Q: What does optB88-vdW//rev-vdW-DF2 give for the elementary step SiH2I2* → SiHI2* + H* on CoSi2(111) (Si termination) with PF3 pre-adsorbed at 1.8 per nm² (lateral cell area: 1.12 nm²) (remark: the same calculation in rev-vdW-DF2 missed its lab check on clean surfaces' barriers; the clean surface's value is doubtful)?
A: The ΔE_TS relative to the clean surface (gas-phase reference for both) is 0.07 eV.

Task: estimate the PBEsol on r²SCAN geometries result for Ir solute in TiSi2 in Cmcm (chemical-potential range limited by precipitation of the pure elements or by vacancies forming spontaneously, without other compounds as competing phases) (remark: the same calculation in r2SCAN missed its lab check).
Answer: equilibrium activation energy for diffusion by the Ti vacancy mechanism, relative to its most stable site (Ti-rich limit) 10.81 eV, activation energy for Si-vacancy-mediated diffusion at equilibrium under Ti-rich conditions, referenced to the most stable site 1.52 eV, activation energy for Ti-vacancy-mediated diffusion at equilibrium under Si-rich conditions, referenced to the most stable site 5.77 eV and equilibrium activation energy for diffusion by the Si vacancy mechanism, relative to its most stable site (Si-rich limit) 2.53 eV